Computed values

compound & system & theory & remark & result \\
\hline
reaction Ti(CH3CH(CH3)O)2(NH2)* → Ti(CH3CH(CH3)O)2(NH)* + H* on N/Ti-terminated TiN(100) & - & rev-vdW-DF2 & this method missed its lab check & activation barrier from the adsorbed reactant 0.90 eV \\
the reaction cyclo[CCCH(O)CHCH]* → CCHCHCH(C)O* on Ir(211) & - & optB88-vdW//rev-vdW-DF2 & the same calculation in rev-vdW-DF2 missed its lab check & activation barrier from the adsorbed reactant 0.90 eV \\
the reaction SiI2OCH(CH2N(CH3)2)(CH3)* → dmap* + SiI2* on Ni/Si-terminated NiSi(111) & dmap: 1-dimethylamino-2-propoxide & optB88-vdW//rev-vdW-DF2 & the same calculation in rev-vdW-DF2 missed its lab check & activation barrier from the adsorbed reactant 0.57 eV \\
cleavage of iodine from surface-bound SiFI3, with SiFI2 and I both staying adsorbed, on NbSi2(10-12) terminated by silicon & - & r²SCAN+rVV10//rev-vdW-DF2 & the same calculation in rev-vdW-DF2 missed its lab check & activation barrier from the adsorbed reactant 0.28 eV; energy of the transition state relative to the gas-phase reactant -0.46 eV \\
dissociation of adsorbed CH2OH into adsorbed CH2 and OH on the Si-terminated C54 TiSi2(111) surface & - & optB88-vdW//rev-vdW-DF2 & the same calculation in rev-vdW-DF2 missed its lab check & activation barrier from the adsorbed reactant 0.72 eV \\
the reaction Ru(acac)3* → Ru(acac)2* + acac* on Ru(0001) precovered with 5.0 H per nm² & 1.59 nm² cell, acac: acetylacetonate & r²SCAN+rVV10//rev-vdW-DF2 & the same calculation in rev-vdW-DF2 missed its lab check on clean surfaces' barriers; the search may have missed a lower arrangement of the layer; DFT didn't follow the whole path & activation barrier from the adsorbed reactant 0.32 eV \\
reaction AlCpCl2* → AlCpCl* + Cl* on Al/Co-terminated CoAl(110) & - & r²SCAN+rVV10//rev-vdW-DF2 & the same calculation in rev-vdW-DF2 missed its lab check; the slab's lower magnetic state isn't used & activation barrier from the adsorbed reactant 0.06 eV; energy of the transition state relative to the gas-phase reactant -3.58 eV \\
reaction chain-C6* → 2 CCC* on Ni-terminated δ-Ni2Si(100) (axes b < a < c) & chain-C6: a chain of bare carbon atoms & RPBE//rev-vdW-DF2 & the surface itself rearranges; a much lower path may exist & activation barrier from the adsorbed reactant 2.29 eV \\
SiIN(C(CH3)(NCH3))(CH3)* → SiN(C(CH3)(NCH3))(CH3)* + I* on the Si-terminated NiSi2(111) surface & - & rev-vdW-DF2 & this method missed its lab check & activation barrier from the adsorbed reactant 0.24 eV \\
reaction cyclo[CH2CH2CH2CHCH2CH2CHCH]* → cod* + H* on Si-terminated PtSi(011) (axes b < a < c) & cod: 1,5-cyclooctadiene & rev-vdW-DF2 & this method missed its lab check & activation barrier from the adsorbed reactant 1.89 eV \\
the reaction Mo(NH3)F6* → Mo(NH3)F5* + F* on Mo/N-terminated β-Mo2N(001) & - & rev-vdW-DF2 & this method missed its lab check; the program warned about an electronic state & activation barrier from the adsorbed reactant 0.18 eV \\
surface step Rh(CH3C(O)CHC(CH2)O)(CO)2* → Rh(CO)2* + CH3C(O)CHC(CH2)O* on the Rh(111) surface & - & r²SCAN+rVV10//rev-vdW-DF2 & the same calculation in rev-vdW-DF2 missed its lab check; DFT didn't follow the whole path; the slab's lower magnetic state isn't used & activation barrier from the adsorbed reactant 1.09 eV \\
C2H5* → CH3* + CH2* on the N-terminated ε-TaN(10-11) surface & - & RPBE//rev-vdW-DF2 & - & activation barrier from the adsorbed reactant 1.28 eV \\
on Cu(111), the step Cu(CF3C(O)CC(CF3)O)(a) → Cu(a) + CF3C(O)CC(CF3)O(a) & - & r²SCAN+rVV10//rev-vdW-DF2 & the same calculation in rev-vdW-DF2 missed its lab check; the top lies below the separated reactants or products & activation barrier from the adsorbed reactant 0.24 eV \\
CH3N(CH3)CH2CHCH2(ads) → N(CH3)2(ads) + CH2CHCH2(ads) on Al-terminated theta-CuAl2(001) & - & RPBE//rev-vdW-DF2 & - & activation barrier from the adsorbed reactant 0.81 eV; energy of the transition state relative to the gas-phase reactant 0.05 eV \\
CH3CH(CH2)CH3* dissociation to CH3CH(CH)CH3* + H* on the NiAl(110) surface exposing both Al and Ni & - & RPBE//rev-vdW-DF2 & - & activation barrier from the adsorbed reactant 0.90 eV \\
N2(a) → 2 N(a), RhAl(110), Al/Rh termination & - & r²SCAN+rVV10//rev-vdW-DF2 & the same calculation in rev-vdW-DF2 missed its lab check; a much lower path may exist & activation barrier from the adsorbed reactant 3.31 eV; energy of the transition state relative to the gas-phase reactant 2.67 eV \\
elementary step cyclo[CH(SiI2)CHCHCHCH]* → cyclo[CH(SiI)CHCHCHCH]* + I* over Si-terminated RhSi(011) (MnP structure, lattice parameters b < a < c) & - & r²SCAN+rVV10//rev-vdW-DF2 & the same calculation in rev-vdW-DF2 missed its lab check & activation barrier from the adsorbed reactant 0.27 eV \\
the reaction SiCl2I* → SiClI* + Cl* on Si-terminated tetragonal WSi2(112) & - & rev-vdW-DF2 & this method missed its lab check; the saddle has no imaginary mode on a rigid slab & activation barrier from the adsorbed reactant 0.07 eV \\
Al(CH3)Cl2* → Al(CH3)Cl* + Cl* on Ni(111) & - & rev-vdW-DF2 & this method missed its lab check; a bond is so stretched that an adsorbate may be little more than its pieces & activation barrier from the adsorbed reactant 0.03 eV \\
cyclo[CH(SiI2)CHCHCHCH](a) → Cp(a) + SiI2(a) step on a CoSi(100) slab with mixed Co–Si termination & - & RPBE//rev-vdW-DF2 & a bond is so stretched that an adsorbate may be little more than its pieces; the barrier may be far too high, as the path may not begin at the reactant's lowest pose & activation barrier from the adsorbed reactant 0.72 eV \\
reaction H2* → 2 H* on Si-terminated tetragonal MoSi2(112) precovered with 16.9 F per nm² & in-plane cell area 1.24 nm² & r²SCAN+rVV10//rev-vdW-DF2 & the same calculation in rev-vdW-DF2 missed its lab check on clean surfaces' barriers; the surface itself rearranges; the barrier may be too high, as the path starts above the reactants' lowest state; the layer rearranges into a higher form than its reference, and a lower one may exist; may include a further rebuilding of the surface; the saddle is mainly another motion than the bond's breaking & activation barrier from the adsorbed reactant 1.26 eV; reverse activation barrier from the separately adsorbed products 1.40 eV \\
loss of the N(CH3)2 ligand from Ta(N(CH3)2)* to give Ta* + N(CH3)2* on the Si termination of TaSi2(10-12) & - & optB88-vdW//rev-vdW-DF2 & the same calculation in rev-vdW-DF2 missed its lab check; the surface itself rearranges & activation barrier from the adsorbed reactant 1.20 eV \\
H abstraction from adsorbed cyclo[CCHCHCHCHCH] giving adsorbed cyclo[CCCHCHCHCH] and adsorbed H on Ru/Si-terminated CsCl-type RuSi(110) & - & optB88-vdW//rev-vdW-DF2 & the same calculation in rev-vdW-DF2 missed its lab check & activation barrier from the adsorbed reactant 0.96 eV \\